First-principles data

[LDA] CsCl-type RuSi [Pm-3m], (110) surface, 16.5 Å film: density of states within about 0.2 eV of the Fermi level = 0.312 states/eV per atom
[LDA] trigonal Ti3SnS8 [P-3m1, trigonal], atomically thin sheet, number of layers: 1 (remark: doubtful: it includes the strain energy of another functional's geometry): energy of formation = -1.17 eV per atom
[r²SCAN+D3(BJ)] orthorhombic Nb2O5 (diniobium pentoxide) [Pmmn, orthorhombic]: energy of formation = -2.87 eV per atom [measured: Nb2O5 (α, P2/m): formation enthalpy = -1899.5 kJ/mol (298 K)]
[PBEsol] Pt2Si [I4/mmm], (100) surface, 7.9 Å film: mean distance to the nearest neighbour = 2.430 Å, distance between the film's outermost nuclei = 5.991 Å, shortest distance between two atoms = 2.406 Å
[r2SCAN] Ni2GeSi [P21], (100) surface, 9.2 Å film: work function = 4.71 eV
[GFN1-xTB (tight binding)] hexagonal NbSSe [P-6m2, hexagonal], Bi-on-Nb substitution (BiNb) (next to 6 S), site fraction 1/8 (remark: doubtful: it relaxed to a cell whose proportions differ from the given one's by over 8%): density of states within about 0.4 eV of the Fermi level = 0.899 states/eV per atom
[PBE] β-Sn3N4 [P63/m]: mean electron mass = 0.10 electron masses
[SevenNet-0 (machine-learned potential)] GaBAs2 [R3m], (11-20) surface, 5.5 Å film: surface energy = 0.40 J/m²
[r²SCAN+D3(BJ)] rhombohedral Bi2Te3 [R-3m], sheet, 2 layers (remark: doubtful): hole mass (harmonic mean over directions) = 3.272 m_e
[MACE-MPA-0+D3(BJ) (machine-learned potential)] rhombohedral NiClI [R3m, rhombohedral], atomically thin sheet, number of layers: 1: cleavage energy = 0.29 J/m²
[PBEsol] rhombohedral ordered In0.4Al0.6P0.6As0.4 [R3m, rhombohedral]: bulk modulus = 72 GPa
[PBE] LaB5P [P4mm], (110) surface, 11.9 Å film (remark: doubtful: the cells may differ in a second way, such as a distortion that only some of them made, so their differences needn't come from the stated change): distance between the film's outermost nuclei = 11.41 Å
[PBEsol] trigonal GaAl5N6 [P3m1, trigonal], neutral Al monovacancy (VAl) (site 1 of 5), 48-atom supercell, referenced to the pure elements: defect formation energy = 9.27 eV
[PBEsol] Sc2GaN3 [Cmc21], Mg substituting for Sc, 1 in 12: substitution energy = 3.23 eV
[LDA] monoclinic As2Te3 (diarsenic tritelluride) [C2/m, monoclinic], atomically thin sheet, number of layers: 1: ionization potential = 4.93 eV
[PBEsol] zinc blende aluminum monophosphide [F-43m, cubic], (110) slab, film thickness 11.6 Å: electron affinity = 4.58 eV